First-principles data

## Ge1 Mn1 Pt1 Si1 (space group P21)
PET-OMat-S (machine-learned potential) results
lowest optical-branch frequency at the BZ center (negative for an imaginary mode): 84.79 cm^-1

## Ge5 Si3 Sn2 (space group R3m)
PET-OMAD-S (machine-learned potential) results
lowest optical-branch frequency at the BZ center (negative for an imaginary mode): 32.34 cm^-1

## I1 Mg1 Sc1 Se2 (space group I-4m2), at 3 GPa
r²SCAN results
lowest optical-branch frequency at the BZ center (negative for an imaginary mode): 38.82 cm^-1

## Fe1 Mn2 Te3 (space group R32)
PET-OMat-S (machine-learned potential) results
lowest optical-branch frequency at the BZ center (negative for an imaginary mode): 63.36 cm^-1